Calculated properties

Calculations on the (7 $\bar{1}$ 1)-oriented surface of Pt [Fm$\bar{3}$m] (vicinal to (100), no surface reconstruction) with PBEsol (remark: not checked against measurements) yield a specific surface energy of 2.2 J m⁻².

Calculations on the reaction AlCH3(g) + NH2* → NH(AlH(CH3))* (insertion in a surface bond) at a surface Al atom on AlN(0001) with co-adsorbed H on surrounding sites (three-quarters of the surface atoms H-terminated, an adjacent Al among them, A = 1.00 nm² per cell) with rev-vdW-DF2//r2SCAN+rVV10 (remark: not checked against measurements; a lower path may exist; the path was followed in a higher electronic state; the surface has already gained unpaired spins; the surface rearranged as it relaxed) yield an activation barrier from the adsorbed state of 0.59 eV.

Calculations on an O atom (bonded to 2 Ga and 1 Zn; to 2 Ga and 2 Zn without the defect; 2.55 Å from the defect) at interstitial H (charge +1; as a hydroxyl; nearest metals Ga at 2.5 Å, Zn at 2.6 Å, Zn at 2.7 Å, Ga at 2.8 Å and Zn at 3.0 Å) in gallium zinc oxide (amorphous, 1 Ga per 2 Zn) with HSE06 on r2SCAN geometries (remark: such values missed their lab check; a learned potential made the glass; includes a lasting rearrangement of the glass) yield a ¹⁷O C_Q of 3.65 MHz.

Calculations on WBr5 + (CH3)3CNH2 → W((CH3)3CNH)Br4 + HBr (protonolysis, gas phase) with ωB97M-V//ωB97X-D3(BJ) yield an Eckart tunnelling factor κ at 100 °C for the highest TS of 1.2, an Eckart tunnelling factor κ at 200 °C for the highest TS of 1.1, an Eckart tunnelling factor κ at 300 °C for the highest TS of 1.1 and an Eckart tunnelling factor κ at 400 °C for the highest TS of 1.1.

Calculations on RuO$_{2}$ [P4$_{2}$/mnm] (rutile structure, uniaxial tensile stress along [110]) with r2SCAN (remark: run without spin, though a magnetic state lies lower at the highest stress) yield a true stress at 1% tensile strain of 4.49 GPa and a true stress at 2.5% tensile strain of 10.7 GPa.

With harmonic transition-state theory on r2SCAN+rVV10//rev-vdW-DF2, we obtain for the reaction Si3H8* → SiH3SiH2SiH2* + H* on Si-terminated MnP-type RhSi(011) (axes b < a < c) precovered with 4.4 CH2CHCH2 per nm² (surface cell area 1.58 nm²) (remark: the same calculation in rev-vdW-DF2 missed its lab check on clean surfaces' barriers; the layer rearranges into a higher form than its reference, and a lower one may exist) a lg(k$_{fwd}$/s⁻¹) at 200 °C of -4.4, a lg(k$_{fwd}$/s⁻¹) at 300 °C of -1.6, a lg(k$_{fwd}$/s⁻¹) at 400 °C of 0.4 and a log10 of the reactive uptake coefficient at 300 °C, excluding site blocking by the layer of -14.3.

Calculations on a surface O atom (bonded to 2 Al, and to Si of the adsorbate; 0.3 Å above the adsorbate-free surface's top heavy atom) beside reacted SiMe3Cl (split into C3H9Si (on O) and Cl (on Al)) on bare α-Al2O3(1-102) (coverage 0.82 per nm²) with r2SCAN ΔSCF on r2SCAN+rVV10 geometries (remark: its lab check passed, but had no case like this; other products may be lower) yield an E$_{B}$(O 1s) (adsorbate-free surface E$_{vac}$ = 0, calibrated to one experimental line) of 537.13 eV, an O 1s CLS relative to the substrate component of 1.12 eV, a ΔBE_initial(O 1s) vs. substrate peak of 1.17 eV and an O 1s final-state shift vs. the substrate line of -0.05 eV.

Calculations on anatase TiO$_{2}$ (101) (bulk I41/amd, free-standing slab, 6 cation layers) (1 Zr_Ti in a bare 2×1 cell of 39 Å², dopants in the first subsurface cation layer) with r2SCAN+rVV10 (remark: not checked against measurements) yield an average effective coordination number of Zr of 5.9, a mean zirconium bond length ⟨d⟩ of 2.054 Å, an avg. Zr partial charge (Bader) of 2.66 e and a mean change of the bond vectors well away from the dopants of 0.01 Å.

Calculations on the gas-phase dissociation LaEt2(OH)⁻ → LaEt(OH)⁻ + C2H5 with ωB97M-V//ωB97X-D3(BJ) (remark: not checked against measurements) yield an E$_{diss}$ at 0 K of 2.26 eV.

With LAK on r2SCAN geometries, we obtain for an O atom (bonded to 3 In and 1 Zn; 3.08 Å from the defect) at an O vacancy (charge 0; the missing O was bonded to 1 In and 2 Zn; nearest metals Zn at 1.7 Å, In at 1.8 Å, Zn at 2.4 Å, In at 3.5 Å and In at 3.5 Å) in indium zinc oxide (amorphous, 2 In per 1 Zn) (remark: such values missed their lab check; a learned potential made the glass; includes a lasting rearrangement of the glass) a ¹⁷O C_Q of 3.23 MHz.

With PBEsol ΔSCF on r2SCAN geometries, we obtain for the $\mathrm{V_{O}}$–$\mathrm{Ti_{Hf}}$ pair in zircon-type HfSiO$_{4}$ (charge 0, atom: Si with 3 O at 1.65 to 1.68 Å, 1.4 Å from the defect) (remark: such values missed their lab check; the frozen core may make Si's shifts 10 to 20% too large) a Si 2p core-level shift (CLS) referenced to the ideal bulk crystal of -0.99 eV.

With r2SCAN, we obtain for a Ga atom (bonded to 4 O; 3.63 Å from the defect) at an O vacancy holding one H (charge -1; as H on metal; the missing O was bonded to 2 In and 1 Ga; nearest metals In at 1.9 Å, In at 1.9 Å, Ga at 1.9 Å, In at 3.3 Å and Ga at 3.5 Å) in indium gallium oxide (amorphous, 1 In per 2 Ga) (remark: not checked against measurements; a learned potential made the glass; metals trap two of the electrons, and in HSE06 such forms are almost never as stable as charge +1; without the cell's charged background, about 0.2 eV higher per unit of positive charge; with the core hole its sign may differ) a Ga 1s XPS binding energy shift (initial-state approximation) referenced to the mean of all Ga sites in the defect-free film of -0.03 eV and a Ga 1s binding energy shift in the initial-state approximation, relative to the same atom without the defect of -0.14 eV.

With r2SCAN+rVV10, we obtain for one Na atom on free-standing pristine monolayer 1H-WSe2, at 6% biaxial tension (where it lands) (remark: this method missed its lab check) an atom-to-midplane distance of the sheet of 3.60 Å.

Calculations on gaseous SiH3(OSiMe3) (name: (trimethylsiloxy)silane) with binary-encounter-Bethe (BEB) theory on Hartree-Fock orbitals with an ωB97M-V threshold (remark: this method missed its lab check) yield a maximum total electron ionization cross section σ$_{max}$ of 17.0 Å².

With r2SCAN, we obtain for an O atom (bonded to 3 Ga; 2.39 Å from the defect) at an O vacancy holding one H (charge -1; as H on metal; the missing O was bonded to 1 In and 2 Ga; nearest metals Ga at 1.6 Å, Ga at 2.0 Å, In at 2.2 Å, Ga at 3.3 Å and Ga at 3.3 Å) in indium gallium oxide (amorphous, 1 In per 5 Ga) (remark: not checked against measurements; a learned potential made the glass; metals trap two of the electrons, and in HSE06 such forms are almost never as stable as charge +1; without the cell's charged background, about 0.2 eV higher per unit of positive charge; with the core hole its sign may differ) an O 1s XPS binding energy shift (initial-state approximation) referenced to the mean of all O sites in the defect-free film of 0.18 eV and an O 1s binding energy shift in the initial-state approximation, relative to the same atom without the defect of -0.07 eV.

With LAK on r2SCAN geometries, we obtain for rutile GeO$_{2}$ (P42/mnm) with F at 3.12% of the O positions and a dopant density of 2.2 × 10²¹ /cm³ (neutral dopants arranged periodically, fixed undoped r2SCAN cell, without spin-orbit interaction) (remark: not checked against measurements) a height of the Fermi level above the conduction band bottom of 1.517 eV.

With r2SCAN, we obtain for the $\mathrm{Ta_{Hf}}$–$\mathrm{Si_{Hf}}$ pair in ordered Hf$_{0.5}$Zr$_{0.5}$O$_{2}$ [Pc] (polar orthorhombic phase, Hf and Zr in alternate (001) planes, charge +1, C1 symmetry, atom: the defect's Si, with 4 O as neighbours) a largest eigenvalue of the on-site force-constant matrix (all other atoms held fixed) of 41.0 eV/Å², an on-site force constant along the intermediate principal axis (all other atoms fixed) of 37.6 eV/Å² and an on-site force constant along the softest direction (all other atoms fixed) of 27.2 eV/Å².

With RPBE//rev-vdW-DF2, we obtain for the elementary step CH$_{3}$CH$_{2}$I* → C$_{2}$H$_{5}$* + I* on Ru(0001) precovered with 1.9 cyclopentadienyl groups per nm² (surface cell area 1.59 nm²) (remark: not checked against measurements) a ΔE$_{rxn}$ (species adsorbed separately) of -1.13 eV.

Calculations on Si-N bond breaking in silicon nitride (modeled by the cluster Si(OH)$_{2}$F-NHSiH$_{3}$) by an aqueous F⁻/NH$_{4}$⁺ etchant (associative mechanism, 3 additional explicit waters, preformed etchant complex at 1 mol/L) with ωB97M-V/SMD//B3LYP-D4 (remark: this method missed its lab check; ωB97M-V's Si-N barriers are far below those from measured etch rates) yield a Gibbs energy of activation at 25 °C taken as the largest increase from the reactants or any preceding minimum of 26.6 kJ mol⁻¹ and a log₁₀(k$_{TST}$/s⁻¹) per bond (25 °C, [preassociated etchant] = 1 M) of 8.1.

With PBEsol on HSE06 geometries, we obtain for the $\mathrm{Nb_{Zr}}$–$\mathrm{Cl_{O}}$ pair in m-ZrO$_{2}$ (charge +1, spin 1/2, on the O site with 3 Zr at a mean 2.09 Å, about C1 symmetry, nucleus: O with 1 Nb at 2.12 Å and 3 Zr at 2.18 to 2.43 Å, 2.12 Å from the atom with the most spin) a ¹⁷O isotropic hyperfine coupling constant of 1.18 MHz, a ¹⁷O dipolar hyperfine coupling T (A∥ = a$_{iso}$ + 2T) of -2.71 MHz, an electric quadrupole interaction constant eQV_zz/h of O-17 of 1.81 MHz and a N↑ − N↓ in the atom's Voronoi cell of 0.020 electrons.

With ωB97M-V//ωB97X-D3(BJ), we obtain for formation of the Cl⁺ fragment ion from gaseous SeCl(NiPr$_{2}$)⁺ by neutral loss of Se(NiPr$_{2}$) (remark: not checked against measurements; the ion is at best metastable) an E$_{diss}$ at 0 K of 7.67 eV.

With LAK on r2SCAN geometries, we obtain for an O atom (bonded to 3 In and 1 Zn at 2.03 to 2.25 Å) in amorphous indium gallium zinc oxide with an atomic ratio of In:Ga:Zn = 3:2:1 (defect-free, melt-quenched sample 5) (remark: such values missed their lab check; a learned potential made the glass; the sign means little, as η is near 1) a ¹⁷O C_Q of -1.64 MHz.

With r2SCAN+rVV10, we obtain for a polar Pca2_1 HfO$_{2}$(111) slab between the (0001) faces of two ruthenium electrodes shorted together (6 cation planes thick, hcp Ru strained to fit the film, abrupt single-domain model, polarization counted from cubic fluorite, with 1/2 F added for each outermost cation at its top interface, polarized toward the top interface, at the interface that the polarization points toward) (remark: not checked against measurements) a film–electrode spacing, measured from the outermost cations to the first electrode plane of 3.22 Å, a buckling of the interfacial electrode plane of 0.19 Å, a σ$_{Bader}$ (electrode half next to the interface) of 1.56 e/nm², a Bader atomic charge averaged over the film's outermost F atoms of -0.75 e, a Bader atomic charge averaged over the film's outermost O atoms of -1.28 e and a height of the film's outermost F atom relative to its last cation plane of 1.29 Å.

Calculations on the reaction N-H* + AlMe2Cl → N-AlMe2* + HCl (first ligand exchange) on NH$_{2}$/NH-terminated β-Si$_{3}$N$_{4}$(0001) (6.0 and 6.0 nm⁻², respectively) (1.50 nm² supercell) with r2SCAN+rVV10 (remark: the saddle may be that of another motion) yield a zero-point vibrational energy (ZPVE) correction to the barrier from the adsorbed state of -0.12 eV and a ΔZPE‡ relative to the separated reactants of -0.07 eV.